Simulation summary

r²SCAN run on LiAuSb [F-43m] finished: interband ε_2 at 0.5 eV = 11, interband ε_2 at 0.75 eV = 11, interband ε_2 at 1 eV = 17, interband ε_2 at 1.25 eV = 6.6, interband ε_2 at 1.5 eV = 3.7, interband ε_2 at 2 eV = 1.5